Simulation summary

At the GGA-PBEsol level, rhombohedral ZnAlAsS (R3m) (biaxial ε∥ = -3.6%, (0001) plane) shows a volume of 20.0 Å³/atom.
At the MACE-MPA-0 (machine-learned potential) level, Y3LuCo4C4 (I-42m) shows a transverse speed of sound in a polycrystal of 3.042 km/s and an elastic Debye temperature of 411.6 K.